## SrCdF4 (R-3m)
r2SCAN+D3(BJ) results
theoretical smallest direct gap: 5.285 eV

## hexagonal Ir<sub>6</sub>ScBaSi<sub>4</sub> (P6/mmm)
GGA-PBEsol results
remark: doubtful
density of states within about 0.4 eV of the Fermi level: 0.333 states/eV per atom